Calculated properties

| compound | case | method | remark | log10 of the net rate per site in s⁻¹, ignoring competing reactions (150 °C) | log10 of the net rate per site in s⁻¹, ignoring competing reactions (250 °C) | log10 of the net rate per site in s⁻¹, ignoring competing reactions (350 °C) |
|---|---|---|---|---|---|---|
| SiOCH model surface of methylated a-SiO2 (2.8 Si-CH3/nm², 1.4 OH/nm²) | reaction O-H* + Ru(tmm)(CO)3 → O-Ru(CO)3(tmm·H)* (Ru(tmm)(CO)3 = tricarbonyl(trimethylenemethane)ruthenium) at a full inhibitor layer of 1,3-dimethylimidazol-2-ylidene (bound by IMe + H* → C5H9N2*; 0.7 per nm²), 1.45 nm² periodic slab, gas held at 10 Pa | transition-state theory on ωB97M-V//r2SCAN+rVV10 | not checked against measurements; from a constrained structure, not a true saddle; one patch of a glass that a learned potential made; the product can fall back, so it assumes a further step that takes 1 s; the slab may have a lower form; the true top may be higher; with estimated vibrations | -8.7 | -9.1 | -9.9 |